Mg4ZnSe5 (R3m) by hybrid DFT (HSE06) => total magnetic moment per atom 0.00 μB/atom
In3AsSe2S (Cm) by r2SCAN+rVV10 => V/N 28.7 Å³/atom